DFT results

With PBEsol+DMFT, we obtain for GaCoRhNb (F-43m, no. 216) a largest lasting moment of a d shell in the paramagnet of 1.285 μB and a largest instantaneous moment of a d shell of 1.700 μB.

Calculations on a C-on-B substitution (site 6 of 8) in Co₃Fe₅B₈ (Pmm2, no. 25) (12.5% C) with PBEsol+DMFT yield a largest lasting moment of a d shell in the paramagnet of 0.729 μB and a largest instantaneous moment of a d shell of 1.819 μB.

With r2SCAN+D3(BJ), we obtain for a two-dimensional structure of ordered HfS₁.₅Se₀.₅ (P-3m1, no. 164) (1 layer) an energy of formation of -1.73 eV per atom.

Calculations on a (010)-oriented surface of AlIn₂NiIr₂Ti₃ (Amm2, no. 38) (6.3 Å film) with r2SCAN+rVV10 yield a work function of 4.56 eV.

With MACE-MPA-0 (machine-learned potential), we obtain for a neutral Pd vacancy in AgPdPt₂Mg₄ (R-3m, no. 166) (32-atom cell, from the pure elements) a defect formation energy of 1.22 eV.

Calculations on a (110)-oriented surface of W₃Ta₅ (P4/mmm, no. 123) (6.8 Å film) with r2SCAN+SOC yield a surface energy of 2.98 J/m².

Calculations on ordered AgAl₀.₂₅Ga₀.₇₅Se₂ (P1, no. 1) with LDA (remark: doubtful: it includes the strain energy of another functional's geometry) yield an energy of mixing from AgAlSe2 and AgGaSe2 in the Pna21 structure of 0.693 meV/atom.

Calculations on AgCaSr (C2/m, no. 12) with PBEsol+D3(BJ) (remark: doubtful: it includes the strain energy of another functional's geometry) yield an energy of formation of -0.14 eV per atom.